Formula	Symmetry	Theory	Remark	Highest zone-center phonon frequency [cm⁻¹]
SrAu5	P6/mmm	PET-OMat-S (machine-learned potential)	without LO-TO splitting	160